First-principles data

formula & symmetry & system & method & remark & result \\
\hline
interstitial hydrogen in amorphous aluminum tin zinc oxide (Al:Sn:Zn = 1:2:4) & - & charge state +1, hydroxyl group, O–Zn bonds 1.97 and 2.24 Å, O–Sn bond 2.15 Å, nearest H···O contact 1.64 Å & r2SCAN & a learned potential made the glass; this method's wavenumbers just missed their lab check & ν_O-H (harmonic) 2782 1/cm; r(O–H) 1.015 Å; Bader charge of H 0.62 e \\
sapphire (alumina) & - & iridium at an interstitial site (Ir_i), charge +2, spin 1/2, about Ci symmetry, nucleus: Al with 6 O at 1.78 to 2.15 Å, 2.29 Å from the atom with the most spin, mean of 2 alike & HSE06 & - & ²⁷Al quadrupolar coupling constant -4.37 MHz; EFG asymmetry parameter η 0.13; spin-up minus spin-down electron count in the atom's Voronoi cell -0.003 electrons; spin-up minus spin-down s occupation in the atom's PAW sphere -0.001 electrons; spin-up minus spin-down p occupation in the atom's PAW sphere -0.002 electrons; d-orbital spin population in the atom's PAW sphere -0.001 electrons \\
amorphous oxide of Ga and Zn in the atomic ratio 1:2 & - & O atom (neighbours Ga at 1.80 Å (which has 4 O), Zn at 1.88 Å (4 O), Zn at 2.03 Å (5 O); 2.35 Å from the defect) at interstitial H (charge -1; as H on metal; nearest metals Ga at 1.6 Å, Zn at 1.7 Å, Zn at 2.8 Å, Ga at 3.1 Å and Zn at 3.4 Å) & r2SCAN & such values missed their lab check; a learned potential made the glass; usually not the lowest form at this charge; includes a lasting rearrangement of the glass & C_Q(¹⁷O) 5.00 MHz; EFG asymmetry parameter η 0.64 \\
gaseous (CH2SiH2)3 & - & name: 1,3,5-trisilacyclohexane & G0W0@ωB97X-D3(BJ)//ωB97X-D3(BJ) & - & ionisation energy of occupied level 7, counted from the highest, degenerate levels grouped 15.1 eV; ionisation energy of occupied level 8, counted from the highest, degenerate levels grouped 16.6 eV; ionisation energy of occupied level 9, counted from the highest, degenerate levels grouped 17.0 eV \\
migration of the N atom deeper into Cu at its (100) surface & - & adsorbed nitrogen at 5.1 atoms per nm² (3 per cell), only the most loosely bound atom leaving the adlayer, from its most favorable surface site to its most favorable site at most 2.15 Å below the surface & RPBE on rescaled rev-vdW-DF2 geometries & not checked against measurements; metastable, as a structure with two adatoms bonded lies lower & overall energy barrier without zero-point correction 1.48 eV \\
2×1-reconstructed Si(100) slab with both atoms of every dimer singly F-terminated & - & C atom (bonded to 3 H and N; one of 8 alike) of intact adsorbed Ti(NMe2)4, areal coverage of 0.85 per square nanometer & r2SCAN+rVV10 & partly dissociated, with a bond stretched by over 18%; at best metastable, as a reacted form is lower & shortest C–H bond length 1.09 Å; largest bonded C–H distance 1.10 Å; length of the C–N bond 1.45 Å; height above the topmost non-hydrogen atom of the adsorbate-free surface 3.9 Å \\
amorphous In-Ga oxide (In:Ga = 3:1) & - & O atom (bonded to 3 In; 3.74 Å from the defect) at interstitial H (charge +1; as a hydroxyl; nearest metals Ga at 2.5 Å, In at 2.6 Å, In at 2.9 Å, In at 3.0 Å and In at 3.1 Å) & r2SCAN & such values missed their lab check; a learned potential made the glass & C_Q(¹⁷O) 4.73 MHz; EFG asymmetry parameter η 0.73 \\
gallium nitride & - & lithium–tin defect pair (Li_Ga–Sn_Ga), charge -1, atom: Li with 4 N at 2.00 to 2.05 Å, part of the defect & r2SCAN ΔSCF & such values missed their lab check, which had only other elements & Li 1s binding energy minus that of lithium substituting for gallium in charge state -2 0.42 eV; initial-state contribution to the Li 1s core-level shift relative to substitutional Li on the Ga site in charge state -2 0.42 eV; core-hole screening contribution to the Li 1s binding-energy shift with respect to substitutional Li_Ga with charge -2 0.00 eV \\
amorphous oxide of In and Zn in the atomic ratio 1:2 & - & Zn atom (bonded to 5 O; to 4 O without the defect; 3.45 Å from the defect) at an O vacancy holding one H (charge -1; as H on metal; the missing O was bonded to 2 In and 2 Zn; nearest metals In at 1.9 Å, Zn at 2.1 Å, Zn at 2.1 Å, In at 2.2 Å and Zn at 3.5 Å) & LAK on r2SCAN geometries & such values missed their lab check; a learned potential made the glass; it may ionize in a larger cell; metals trap two of the electrons, and in HSE06 such forms are almost never as stable as charge +1 & ⁶⁷Zn quadrupolar coupling constant C_Q -18.1 MHz \\
zirconium nitride & #225 & sulfur at an interstitial site (S_i), S pushes one N aside and takes its lattice position, H2S/H2 atmosphere at 1 bar of each gas, barring compound formation & PBEsol on rescaled r2SCAN geometries & not checked against measurements; the lowest interstitial has a host atom off its site, which may take a high barrier to reach; in the undisturbed crystal it would dissolve less, bind to vacancies much more strongly and perhaps move faster; the small cell strains the interstitial, raising its energy & log10 of the sulfur solubility (atoms per host atom) at 100 °C -76.8; log10 of the sulfur solubility (atoms per host atom) at 400 °C -43.4; log10 of the sulfur solubility (atoms per host atom) at 800 °C -27.8 \\
Ru(0001), with a quarter layer of O in hcp hollows (2×2) & - & band of the Ru-O stretch of O bonded to three Ru and Ti (the lower in wavenumber of 2 such; 2 modes per cell) at the reacting site after the step Ti(NMe2)4 → Ti(NMe2)3* + NMe2*, 1.0 nm² cell & r2SCAN+rVV10 & such values missed their lab check in r2SCAN+rVV10; the product may have lower forms & harmonic wavenumber of the lowest mode in the band 426 1/cm; harmonic wave number of the uppermost mode in the band 431 1/cm \\
HZO & #7 & tungsten substituting for hafnium (W_Hf), polar orthorhombic phase, Hf and Zr in alternate (001) planes, charge -1, spin 3/2, about C1 symmetry, nucleus: Zr with 7 O at 2.05 to 2.24 Å, 3.41 Å from the atom with the most spin & PBEsol on HSE06 geometries & hardly checked against measurements for such a metal; the isotropic part lacks core polarization & ⁹¹Zr anisotropic hyperfine coupling constant b (A∥ = a + 2b) 0.28 MHz \\
aluminum nitride & - & molybdenum substituting for aluminum (Mo_Al), spin-1/2 center with charge 0, near-Cs symmetry & HSE06 & the ground state is unsure & combined contribution of all aluminum atoms to the net spin magnetisation 0.05 electrons; combined contribution of all molybdenum atoms to the net spin magnetisation 0.79 electrons; combined contribution of all nitrogen atoms to the net spin magnetisation 0.15 electrons \\
slab model of the tetragonal HfO2 (112) surface (P42/nmc, free-standing, 7 cation layers) & - & clean slab, indexed to a 3.6 × 3.6 × 5.2 Å bulk cell & r2SCAN+rVV10 & not checked against measurements; the k-mesh can miss a band edge & IP (average of both sides) 6.66 eV; mean electron affinity of the two faces 2.33 eV \\
hydrolytic Si–O scission aided by H3PO4(aq) in the Si(CH3)3-OH cluster representing a low-k SiCOH dielectric & - & explicit solvation by 3 further H2O, 1 mol dm⁻³ etchant, by an associative mechanism & ωB97M-V/C-PCM//B3LYP-D4 & this method missed its lab check; the change with temperature is unreliable & lg(k/s⁻¹) per bond from Eyring theory at 80 °C and c(etchant) = 1 mol/L -1.2; lg(k/s⁻¹) per bond from Eyring theory at 160 °C and c(etchant) = 1 mol/L -0.3 \\
A-type lanthanum oxide & - & boron substituting for lanthanum (B_La) & DD-RSH-CAM & this charge state isn't settled & distance between B and its nearest neighbor O in the +4 charge state 1.37 Å; B off-site displacement, q = +4 1.30 Å; distance between B and its nearest neighbor O in the +3 charge state 1.36 Å; B off-site displacement, q = +3 1.27 Å; distance between B and its nearest neighbor O in the +2 charge state 1.37 Å; B off-site displacement, q = +2 1.28 Å \\
amorphous oxide of In and Ga in the atomic ratio 1:2 & - & O atom (bonded to 1 In and 2 Ga at 1.83 to 2.12 Å) (the higher in coupling of 2 such), defect-free, melt-quenched sample 3 & r2SCAN & such values missed their lab check; a learned potential made the glass & C_Q(¹⁷O) 4.84 MHz; EFG asymmetry parameter η 0.13 \\
amorphous Ga-Zn oxide (Ga:Zn = 5:1) & - & O atom (of a hydroxyl; neighbours Ga at 1.92 Å (which has 4 O), Ga at 2.17 Å (5 O); H at 0.974 Å; 0.97 Å from the defect) at interstitial H (charge -1; as a hydroxyl; nearest metals Ga at 2.5 Å, Ga at 2.8 Å, Ga at 2.8 Å, Ga at 2.8 Å and Zn at 3.2 Å) & LAK on r2SCAN geometries & such values missed their lab check; a learned potential made the glass; metals trap two of the electrons & C_Q(¹⁷O) 7.10 MHz; EFG asymmetry parameter η 0.81 \\
reactant complex of the gas-phase protolysis Ni(Me-amd)2 + HCOOH → Ni(Me-amd)(HCOO) + HMe-amd & - & singlet; HMe-amd: N,N'-dimethylacetamidine, Me-amd: N,N'-dimethylacetamidinate & ωB97M-V//ωB97X-D3(BJ) & not checked against measurements & ΔH_298 with respect to the isolated reactants -55.7 kJ mol⁻¹ \\
α-cristobalite SiO2(101) with 4.9 single silanols per nm² & - & reaction O-SiH2(NHtBu)* + MeOH → O-SiH2(OMe)* + tBuNH2 (co-reactant's ligand exchange; following O-H* + SiH2(NHtBu)2 → O-SiH2(NHtBu)* + tBuNH2; the grafted Si is bonded to one O of the surface), 1.63 nm² cell & HSE06-D3(BJ)//r2SCAN+rVV10 with a CCSD(T) cluster correction & not checked against measurements & reactant adsorption energy (negative if bound) -0.82 eV; overall reaction energy ΔE (isolated reactants → isolated products) -0.17 eV \\
hydroxyl-terminated bixbyite Y2O3(111) with 3.1 bridging OH groups per square nanometer & - & surface O atom (bonded to 3 Y, and to In of the adsorbate; 0.2 Å below the adsorbate-free surface's top heavy atom; one of 2 alike) beside the adsorbed product of the step O-H* + InMe3 → O-InMe2* + CH4, areal coverage of 0.52 per square nanometer & HSE06 ΔSCF on r2SCAN+rVV10 geometries & its lab check passed, but had no case like this; the product may have lower forms & O 1s BE (vs. E_vac of the adsorbate-free surface, one-point calibration to experiment) 533.09 eV; oxygen 1s core-electron binding energy shift (ΔCEBE) from the same level in the substrate 0.28 eV \\
gaseous Mg(NEtMe)2 & - & name: bis(ethylmethylamido)magnesium & binary-encounter-Bethe (BEB) theory on G0W0 levels//ωB97X-D3(BJ) & not checked against measurements & σ_ion (total, electron impact, 50 eV) 25.5 Å²; σ_ion (total, electron impact, 70 eV) 26.6 Å²; σ_ion (total, electron impact, 100 eV) 25.6 Å²; σ_ion (total, electron impact, 200 eV) 20.0 Å²; σ_ion (total, electron impact, 500 eV) 11.6 Å²; σ_ion (total, electron impact, 1000 eV) 6.96 Å² \\
gas-phase dissociation CrO2H(NMe2) → CrO2(NMe2) + H & - & - & r2SCAN-D4//ωB97X-D3(BJ) & not checked against measurements; the double hybrid and the other functionals disagree & bond dissociation energy D_0 2.49 eV \\
amorphous oxide of In and Zn in the atomic ratio 1:3 & - & nearest metal to an H on metal at an O vacancy holding two H (charge 0) & HSE06 on r2SCAN geometries & such values missed their lab check; a learned potential made the glass; some sites include a lasting rearrangement of the glass & mean abs(C_Q) of ⁶⁷Zn for 11 sites with Zn as that atom 18.2 MHz; lower end of the range of ⁶⁷Zn C_Q magnitudes across 11 sites occupied by zinc 8.5 MHz; max abs(C_Q) of ⁶⁷Zn over 11 sites where the atom is Zn 30.8 MHz; site-to-site variation in the absolute ⁶⁷Zn quadrupole coupling constant C_Q (1σ, 11 zinc sites) 5.8 MHz \\
disilicon dinitride oxide & #36 & nitrogen–oxygen defect pair (N_O–O_N), charge -1, spin 1/2, about C1 symmetry, nucleus: N with 3 Si at 1.72 to 1.75 Å, 1.75 Å from the atom with the most spin, the lower in isotropic coupling's size of 2 such & r2SCAN on HSE06 geometries & this charge is never the stable one & ¹⁴N nuclear quadrupole coupling constant -2.06 MHz; spin-up minus spin-down electron count in the atom's Voronoi cell 0.059 electrons \\
bare Ta(110) & - & surface Ta atom (bonded to 10 Ta, and to As of the adsorbate; 0.1 Å above the adsorbate-free surface's top heavy atom) beside reacted AsH3 (split into As (on Ta) and 3 × H (on Ta)), coverage 0.81 per nm² & RPBE ΔSCF on r2SCAN+rVV10 geometries & its lab check passed, but had no case like this; other products may be lower & Ta 4f7/2 BE (vs. EF, one-point calibration to experiment) 22.05 eV; tantalum 4f7/2 core-electron binding energy shift (ΔCEBE) from the same level in the substrate 0.48 eV \\
Si2H6 adsorbed on Rh(211) precovered with 5.6 Cl per nm² & - & 1.07 nm² cell & rev-vdW-DF2 & an adsorbed state may be short-lived; only a state on top of the layer, and a chemisorbed one may have been missed; it may split as it lands & length of the longest Si-H bond within the adsorbed species 1.50 Å; adsorbate Si–Si bond length 2.35 Å \\
h-BN & P63/mmc & C on B's site next to a vacancy of N, at the measured lattice, charge +1, Cs symmetry & r2SCAN & - & ⟨d(C–N)⟩ over 2 N neighbors of the defect C 1.334 Å; total spin moment m_spin 1 μB \\
amorphous oxide of In and Zn in the atomic ratio 1:1 & - & Zn atom (bonded to 6 O; 2.90 Å from the defect) at interstitial H (charge +1; as a hydroxyl; nearest metals Zn at 2.5 Å, Zn at 2.5 Å, Zn at 2.5 Å, In at 2.7 Å and In at 2.8 Å) & r2SCAN & such values missed their lab check; a learned potential made the glass; includes a lasting rearrangement of the glass; the sign means little, as η is near 1 & ⁶⁷Zn quadrupolar coupling constant C_Q -9.8 MHz; EFG asymmetry parameter η 0.98 \\
the aqueous cleavage of the Si-Si bond of SiHF2-SiH3 (a cluster model of silicon) by water (helped by H3PO4) & - & 3 further explicit waters, etchant at 1 mol/L, an alternative to the lowest path found, associative path & ωB97M-V/SMD//B3LYP-D4 & this method missed its lab check & effective activation Gibbs energy at 25 °C (maximum rise above the lowest preceding minimum, reactants included) 104.6 kJ mol⁻¹ \\
zinc-doped InSb (F-43m) with a dopant concentration of 9.0×10²⁰ atoms/cm³ (6.25% of the indium replaced) & - & ordered doping with neutral centers, lattice parameters constrained to undoped r2SCAN+rVV10 values, excluding spin-orbit coupling & LAK on r2SCAN geometries & not checked against measurements & free-hole count per dopant 1 \\
amorphous phase of Ta48Si12C40 & - & melt-quenched, static structure & PBEsol + Kubo-Greenwood & the same calculation in r2SCAN missed its lab check on glasses; some light atoms bonded to each other; a learned potential made the glass & residual resistivity 204 μΩ·cm \\